Compound  System  Method  Remark  Result
F on O's site in amorphous In-Ga-Zn oxide (In:Ga:Zn = 1:3:6)  at an O site originally bonded to Ga at 1.82 Å, Zn at 1.87 Å, Zn at 1.94 Å  hybrid DFT (HSE06)  a learned potential made the glass; not checked against measurements; one site in one model  E_CBM - E(+/-) -0.64 eV
substitutional N at the O site in a-InGaZnO with In:Ga:Zn = 2:1:1  threefold O site in the pristine host, with Ga at 1.87 Å and In at 2.05 and 2.14 Å  HSE06 (relaxed in HSE06)  a learned potential made the glass; not checked against measurements, and a related check on crystals missed; one site in one model  E_CBM - E(+/0) 1.34 eV; E_CBM - E(0/-) 0.41 eV; E(+/-) - E_VBM 1.32 eV; E(+/0) - E_VBM 0.85 eV; E(0/-) - E_VBM 1.79 eV
N on O's site in amorphous InGaZnO4  at an O site originally bonded to Ga at 1.83 Å, Zn at 1.93 Å, Zn at 1.96 Å  HSE06 (relaxed in HSE06)  a learned potential made the glass; not checked against measurements, and a related check on crystals missed; one site in one model; includes a lasting rearrangement of the glass  E_CBM - E(+/0) 1.47 eV; E(+/-) - E_VBM 1.56 eV; E(+/0) - E_VBM 1.17 eV
oxygen interstitial defect in amorphous In-Ga-Zn oxide of metal composition In:Ga:Zn = 1:1:4  at a site where it rests at charge 0 as a peroxide ion, with O bonded to Zn at 1.94 Å, Zn at 1.94 Å, In at 2.54 Å, and O bonded to In at 2.12 Å, Zn at 2.21 Å  DFT (r2SCAN)  a learned potential made the glass; not checked against measurements, and a related check on crystals missed; a single hole may be bound too weakly; one site in one model; a lower form of another sort isn't counted  E_CBM - E(0/-) 0.43 eV; E_CBM - E(-/2-) 1.13 eV; E(0/-) - E_VBM 0.73 eV; E(-/2-) - E_VBM 0.03 eV
substitutional F at the O site in a-InGaZnO with In:Ga:Zn = 2:1:2  O site originally coordinated by two Zn at 2.03 and 2.08 Å and two In at 2.11 and 2.25 Å  DFT (r2SCAN)  a learned potential made the glass; not checked against measurements; one site in one model; includes a lasting rearrangement of the glass; in a larger cell the conduction band may take its electrons  E_CBM - E(+/-) -0.94 eV
self-trapped holes (a peroxide at charge +2) in amorphous In-Ga oxide (In:Ga = 1:5)  on atoms within a few Å of an O site at the top of the valence band, originally bonded to Ga at 1.81 Å, Ga at 1.98 Å, In at 2.07 Å  DD-PBE0  a learned potential made the glass; not checked against measurements, and a related check on crystals missed; one site in one model  E_CBM - E(2+/0) 2.76 eV; E(2+/0) - E_VBM 1.62 eV
interstitial O in amorphous In-Ga-Zn oxide (In:Ga:Zn = 2:3:1)  at a site where it rests at charge 0 as a peroxide ion, with O bonded to In at 2.13 Å, In at 2.19 Å, and O bonded to Ga at 2.00 Å, Zn at 2.01 Å  HISS  a learned potential made the glass; not checked against measurements, and a related check on crystals missed; a single hole may be bound too weakly; one site in one model  E_CBM - E(0/-) 0.23 eV; E_CBM - E(-/2-) 2.17 eV; E(0/-) - E_VBM 3.39 eV; E(-/2-) - E_VBM 1.45 eV
two H at a single O vacancy site in amorphous In Ga Zn oxide with In, Ga and Zn in the atomic ratio 2:1:3  site-averaged value  HISS  a learned potential made the glass; not checked against measurements  E_CBM - E(2+/0) -0.39 eV; E_C − ε(+2/0) after any downhill hop in each charge state -0.38 eV